The (110) surface of SrFeSbO5 (space group C2/c) was studied in r2SCAN+U, where its specific surface energy equals 1.28 J/m^2. Within r2SCAN, the Ta4BeB3(104) surface (space group Pmm2, #25) is found to have a specific surface energy of 3.78 J/m^2. the Mn6Co6Ga3Ge(01-18) surface (space group R-3m, #166) was studied in r2SCAN, where its specific surface energy equals 1.97 J/m^2. the GeSi7(100) surface (space group P-43m, #215) was studied in r2SCAN (remark: may be polar), where its specific surface energy equals 1.41 J/m^2. The (100) surface of V8Ga (space group I4/mmm) was studied in r2SCAN, where its specific surface energy equals 2.35 J/m^2. Within r2SCAN, the (001) surface of YFe2Ge2 (space group I4/mmm) is found to have a specific surface energy of 1.67 J/m^2. the P(100) surface (space group C2/m, #12) was studied in r2SCAN+rVV10, where its specific surface energy equals 0.13 J/m^2. Within r2SCAN, the (011) surface of HfPdAl (space group Amm2) is found to have a specific surface energy of 1.99 J/m^2. Within r2SCAN, the Cu2Au5(201) surface (space group C2/c, #15) is found to have a specific surface energy of 0.96 J/m^2. Within r2SCAN, the RaHfO3(100) surface (space group Pm-3m, #221) is found to have a specific surface energy of 1.19 J/m^2. the BaSnS2(100) surface (space group P21/c, #14) was studied in r2SCAN, where its specific surface energy equals 0.35 J/m^2. Within r2SCAN, the Mn2Co3Al(100) surface (space group Cmmm, #65) is found to have a specific surface energy of 2.42 J/m^2.